Simulation summary

When LaSeO3F (P-1) (-4.5% uniaxial strain along [001], other dimensions held) is calculated with r²SCAN, the static dielectric constant ε0 is 8.7.

We ran LAK on LaCaS₂ (P4/mmm) and found that its electronic DOS in a window of about ±0.2 eV centered on the Fermi energy is 0.316 states/eV per atom and its avg. Fermi velocity vF is 7.364 10⁵ m/s.